Zr3Se (Pnma, no. 62) by r2SCAN -> mean imaginary part of the interband dielectric function from 800 to 2500 nm 38
Ru4TmB4 (I41/acd, no. 142) by r2SCAN -> mean imaginary part of the interband dielectric function from 800 to 2500 nm 29
PdIrMg4Si2 (P-6m2, no. 187) by r2SCAN -> mean imaginary part of the interband dielectric function from 800 to 2500 nm 13
Al4Au2Hf3 (C2/m, no. 12) by r2SCAN -> mean imaginary part of the interband dielectric function from 800 to 2500 nm 30
Os3Eu2B5 (C2, no. 5) by r2SCAN -> mean imaginary part of the interband dielectric function from 800 to 2500 nm 21
NiZr2SiP (P63/mmc, no. 194) by r2SCAN -> mean imaginary part of the interband dielectric function from 800 to 2500 nm 23
CoNi2Pt (Pmm2) by r2SCAN -> mean imaginary part of the interband dielectric function from 800 to 2500 nm 51
La2Rh3PtGa4 (P-4m2) by r2SCAN -> mean imaginary part of the interband dielectric function from 800 to 2500 nm 43
Lu2Ru3Si5 (P4/mnc) by r2SCAN -> mean imaginary part of the interband dielectric function from 800 to 2500 nm 21
V4MoFe3 (Pmmm) by r2SCAN -> mean imaginary part of the interband dielectric function from 800 to 2500 nm 38
Sn4NiY2 (Amm2, no. 38) by r2SCAN -> mean imaginary part of the interband dielectric function from 800 to 2500 nm 28
Rh14Sr5B10 (Fmmm, no. 69) by r2SCAN -> mean imaginary part of the interband dielectric function from 800 to 2500 nm 32
Co4CeB4 (P42/nmc, no. 137) by r2SCAN -> mean imaginary part of the interband dielectric function from 800 to 2500 nm 35
Ca2PdZn4Ge3 (P-4m2) by r2SCAN -> mean imaginary part of the interband dielectric function from 800 to 2500 nm 20
CuScSi (P63mc, no. 186) by r2SCAN -> mean imaginary part of the interband dielectric function from 800 to 2500 nm 13
Sn2ZnSc2 (P4/mbm, no. 127) by r2SCAN -> mean imaginary part of the interband dielectric function from 800 to 2500 nm 32